rhombohedral Cs3Sc3ZrS8 (R-3m)
functional: r²SCAN+rVV10
nearest neighbours (Sc–S): 2.59 Å
nearest neighbours (Zr–S): 2.59 Å
nearest neighbours (Cs–S): 3.42 Å